Task: estimate the DFT-r2SCAN result for the (010) surface of Ag2CuAl4 in Imm2 (9.6 Å slab) (remark: doubtful: the cell's symmetry or starting geometry may have kept it from a lower structure).
Answer: workfunction 4.39 eV

Task: estimate the DFT-HSE06 result for CaIn2PbBr6 in R3.
Answer: computed width of the largest electronic gap close to EF 3.789 eV and computed gap between the highest occupied and lowest unoccupied levels 3.789 eV

Q: What does DFT-r2SCAN give for CoIr2Ni3GeSi5 in Pmm2?
A: The formation energy is -0.36 eV atom⁻¹.

Q: What does DFT-r2SCAN give for Ge substituting for C (next to 3 Nb and 3 Ta) in VNb2TaC4 in R-3m (1 in 16)?
A: The unit-cell parameter a is 3.157 Å, the lattice parameter c is 30.80 Å, the average bond length at the dopant site (6 nearest neighbors) is 2.443 Å and the volume change per atom is 3.929 %.

Q: What does GAM give for Sc3FeC3 in Cmcm?
A: The near-Fermi-level density of states (DOS, window half-width ≈ 0.4 eV) is 0.571 states/eV per atom, the spin polarization near EF is 3.25 % and the highest spin moment of any atom is 1.060 Bohr magnetons.

Q: What does WC give for substitutional Ge on the As site (Ge_As) in thortveitite-type Ca2As2O7 (substituted fraction x = 1/6) (remark: doubtful: it includes the strain energy of another functional's geometry)?
A: The substitution energy is 0.43 eV.

Task: estimate the DFT-r2SCAN result for the (11-20) surface of MgPb2S3 in P-3m1 (12.0 Å slab) (remark: doubtful: the cells may differ in a second way, such as a distortion that only some of them made, so their differences needn't come from the stated change).
Answer: ionisation energy 5.16 eV

Task: estimate the DFT-r2SCAN result for ordered HgSe0.5Te0.5 in P-4m2.
Answer: volume 32.4 Å³ per atom